Calculated properties

| compound | symmetry | case | functional | remark | CBM depth below vacuum [eV] |
|---|---|---|---|---|---|
| SnPbMgSe3 | P3m1, trigonal | (11-20) facet, 8.3 Å thick film | r²SCAN | - | 3.34 |
| H2Cd2O3 | P-3m1, trigonal | two-dimensional (2D) nanosheet, 2-layer stack | r²SCAN | - | 2.61 |
| HgCaO2 | R-3m, rhombohedral | (11-20) facet, 7.1 Å thick film | r2SCAN+SOC | - | 2.28 |
| HfTeSe4 | P2/m, monoclinic | two-dimensional (2D) nanosheet, 2-layer stack | DFT-LDA | - | 4.90 |
| distrontium silicate | Fddd, orthorhombic | (001) facet, 6.4 Å thick film | GGA-PBEsol | - | 2.39 |
| ordered GeS0.5Se0.25Te0.25 | P2_1/m, monoclinic | (010) facet, 9.8 Å thick film | r²SCAN | - | 4.12 |
| SnCa3Se4 | - | thin film exposing the (110) face, approx. thickness: 12 Å, orientation: {100} (parent cubic basis) | optPBE-vdW | - | 2.81 |
| GaNaSi | P6_3/mmc, hexagonal | (11-20) facet, 8.2 Å thick film | HISS | - | 3.52 |
| La3NTeSe | P2_1/m, monoclinic | (110) facet, 3.8 Å thick film | r²SCAN | - | 2.56 |
| ordered WS1.5Te0.5 | - | two-dimensional (2D) nanosheet | r²SCAN | doubtful | 4.36 |
| Pb3SSe2 | C2/c, monoclinic | (010) facet, 19.2 Å thick film | HSE | - | 3.97 |
| PtK2Sb2 | Cmcm, orthorhombic | (010) facet, 14.5 Å thick film | SCAN+rVV10 | - | 2.00 |
| hafnium disulphide | R-3m, rhombohedral | two-dimensional (2D) nanosheet, 2-layer stack | rVV10 | - | 5.34 |
| Zr2Sc2O7 | C2/m, monoclinic | (010) facet, 13.3 Å thick film | HSE12 | - | 2.20 |
| Ac2SrS2H4 | I4/mmm, tetragonal | (100) facet, 8.3 Å thick film | GGA-PBEsol | - | 2.48 |
| K4OBr2 | I4/mmm, tetragonal | (100) facet, 12.8 Å thick film | HSEsol+SOC | - | 1.36 |
| elemental silicon-III | - | (110) facet, H-capped slab of thickness 7.0 Å | HSE | - | 3.39 |
| TiCs2Br5I | I4mm, tetragonal | (100) facet, 15.3 Å thick film | GGA-PBEsol | - | 4.79 |
| ordered AlP0.8Sb0.2 | I-4, tetragonal | (100) facet, 17.7 Å thick film | BLYP+D3 | - | 3.74 |
| PdNaKSe2 | Cmc2_1, orthorhombic | (110) facet, 3.6 Å thick film | r²SCAN | - | 2.47 |
| ordered Cd0.5Zn0.5O | Cmc2_1, orthorhombic | (010) facet, 19.0 Å thick film | HSEsol | doubtful: this k-mesh is coarse for a metal | 5.05 |
| HBiSe2O6 | - | neutral O vacancy (site 4 of 6) in a sheet, 30 atoms per supercell | HSE | doubtful | 2.23 |
| LaNbO4 | P2/c | (010) surface, 17.0 Å film | GGA-PBEsol | - | 3.53 |
| K2CdSbH | P21/m | (100) surface, 7.1 Å film | vdW-DF2 | - | 2.11 |
| VZnAgO4 | I-4, tetragonal | (100) facet, 10.1 Å thick film | r²SCAN | - | 4.69 |
| Ti2GeO6 | P4_2/mnm, tetragonal | (001) facet, 17.6 Å thick film | DFT-LDA | - | 5.00 |
| ordered Hf0.25Zr0.25Ti0.5S2 | - | two-dimensional (2D) nanosheet | HISS | - | 5.37 |
| MgBaAsH | P4/nmm, tetragonal | (101) facet, 11.9 Å thick film | HSE | - | 2.92 |
| CdMg2N2 | I4/mmm, tetragonal | (110) facet, 4.4 Å thick film | GGA-PBEsol | - | 3.67 |
| B2PSb | R3m, rhombohedral | (11-20) facet, 8.6 Å thick film | TM | - | 4.72 |
| MnCaF6 | C2/m, monoclinic | (100) facet, 3.9 Å thick film | HSE | - | 5.29 |
| Pb2CsCl5 | Immm, orthorhombic | (100) facet, 8.7 Å thick film | r2SCAN+rVV10 | - | 2.94 |